Computed values

crystal; space group; theory; result
Hf4ZnInC2; P-6m2; r2SCAN; "elastic stiffness constant C11 290 GPa; elastic stiffness constant C12 79.6 GPa; elastic stiffness constant C13 63.5 GPa; elastic stiffness constant C33 237 GPa; elastic stiffness constant C44 53.4 GPa"
CeRh2Si; Cmcm; r2SCAN; "elastic stiffness constant C11 190 GPa; elastic stiffness constant C12 102 GPa; elastic stiffness constant C13 95.8 GPa; elastic stiffness constant C22 198 GPa; elastic stiffness constant C23 116 GPa; elastic stiffness constant C33 206 GPa"
Y3Mg3PdCuAg; P-6; r2SCAN; "absorptive part of the interband relative permittivity at 0.5 eV 99; absorptive part of the interband relative permittivity at 0.75 eV 59; absorptive part of the interband relative permittivity at 1 eV 30; absorptive part of the interband relative permittivity at 1.25 eV 20; absorptive part of the interband relative permittivity at 1.5 eV 21; absorptive part of the interband relative permittivity at 2 eV 16"
C10H8CoN14; C2/c; r2SCAN+rVV10; "average Bader charge of Co 1.46 e; average Bader charge of C 1.27 e; average Bader charge of N -1.18 e; average Bader charge of H 0.30 e"
Rb2HgCdF6; Fm-3m; HSE06; calculated VBM–CBM gap 3.6 eV
Li4Y3ThS8; R-3m; r2SCAN; "real part of the relative permittivity at 633 nm 4.0; imaginary relative permittivity (2nk) at 633 nm 0.47"
Sr2PtNpO6; C2/m; r2SCAN; absolute value of the spin moment μ_S at the Np site (SOC included) 0.91 μ_B
Tl4BiCl7; C2/m; r2SCAN+rVV10; electron effective mass along b 0.10 m0
Ti6GaSb2; P-62m; r2SCAN; "3d-projected local density of states at the Fermi level per eV per titanium atom 0.63; 4s-projected local density of states at the Fermi level per eV per gallium atom 0.007; 4p-projected local density of states at the Fermi level per eV per gallium atom 0.071; 5s-projected local density of states at the Fermi level per eV per antimony atom 0.001; 5p-projected local density of states at the Fermi level per eV per antimony atom 0.090"
CaMgAl; Amm2; r2SCAN; "reflectance at 450 nm 62 %; reflectance at 550 nm 63 %; reflectance at 633 nm 71 %; reflectance at 650 nm 72 %"
K2NiVS4; Fddd; r2SCAN; magnetic polarization J 0.059 T
Pa2SI8; C2/m; r2SCAN+rVV10; band center ε_5p − E_VBM of occupied I states -1.53 eV